DFT results

Ti4C3O (R-3m) was studied in r²SCAN+D3(BJ)-ATM, where its formation enthalpy equals -1.54 eV per atom.
Within SevenNet-l3i5 (machine-learned potential), HfAuSi2 (P4/nmm) is found to have a formation enthalpy of -0.38 eV per atom.
Within PBEsol, Ti3FePdNi3 (P4mm) is found to have a formation enthalpy of -0.28 eV per atom.
Within r2SCAN, ScWO4 (I41/a) is found to have a formation enthalpy of -2.79 eV per atom.
Within SCAN, LaIr2Al2 (I4/mmm) (remark: doubtful: it includes the strain energy of another functional's geometry) is found to have a formation enthalpy of -0.97 eV per atom.
Within r²SCAN+rVV10, ordered PtS0.75Se0.25Te (P3m1) is found to have a formation enthalpy of -0.01 eV per atom.
Sc2TaVO8 (Amm2) was studied in PBEsol, where its formation enthalpy equals -2.97 eV per atom.
Ge2CdBr6 (P-31m) was studied in mBEEF (remark: doubtful: it includes the strain energy of another functional's geometry), where its formation enthalpy equals -0.76 eV per atom.
Ca2GeO4 (P21/c) was studied in SCAN (remark: doubtful: it includes the strain energy of another functional's geometry), where its formation enthalpy equals -2.79 eV per atom.
Within HSE06, Zr2PtNi3Si4 (P-4m2) is found to have a formation enthalpy of -0.93 eV per atom.
Within r²SCAN+D3(BJ), ordered SiS0.5Se1.5 (C2/m) (C2/m order with 50% unlike pairs) is found to have a formation enthalpy of -0.57 eV per atom.
CdBeSeTe (R3m) was studied in PBEsol+D3(BJ), where its formation enthalpy equals -0.26 eV per atom.
Within HSE06, BaPdGa (P21/c) is found to have a formation enthalpy of -0.74 eV per atom.
Within TM, chalcopyrite AgInSe2 is found to have a formation enthalpy of -0.32 eV per atom. In experiments on AgInSe2 (I-42d), the formation enthalpy is -241.8 kJ/mol, or -0.6265 eV/atom.
ordered Cd0.5Hg0.5S0.5Se0.5 (R3m) was studied in PET-OMat-S (machine-learned potential), where its formation enthalpy equals -0.38 eV per atom.
ZrVSi2O7 (C2) (spins ferromagnetic) was studied in mBEEF (remark: doubtful: it includes the strain energy of another functional's geometry), where its formation enthalpy equals -3.12 eV per atom.
Cu2CdSnSe4 (Pmm2) was studied in PET-MAD-S 1.6 (machine-learned potential), where its formation enthalpy equals -0.42 eV per atom.
Au2Ag2Sn3 (Amm2) was studied in HSE06 (remark: doubtful: it includes the strain energy of another functional's geometry), where its formation enthalpy equals 0.07 eV per atom.
TiNbNiAl5 (P2) was studied in r2SCAN, where its formation enthalpy equals -0.37 eV per atom.
Rb2PbSn2Se4 (C2/m) was studied in LDA (remark: doubtful: it includes the strain energy of another functional's geometry), where its formation enthalpy equals -0.70 eV per atom.
Cu2CrCl6 (R3) was studied in rev-vdW-DF2, where its formation enthalpy equals -0.86 eV per atom.
Pt3CuAl2 (P3m1) was studied in mBEEF, where its formation enthalpy equals -0.59 eV per atom.
Pt2Cu2Zn (R-3m) was studied in r²SCAN+rVV10, where its formation enthalpy equals -0.11 eV per atom.
Sc5NbRu8In2 (P2/m) was studied in optB86b-vdW (remark: doubtful: it includes the strain energy of another functional's geometry), where its formation enthalpy equals -0.42 eV per atom.